intermetallic Ta2NbSn2 [P4/mbm] / HSE06 / DOS near EF (about ±0.2 eV): 0.503 states/eV per atom
intermetallic Ru5IrNi3 [P31m] / HSE06 / DOS near EF (about ±0.2 eV): 0.911 states/eV per atom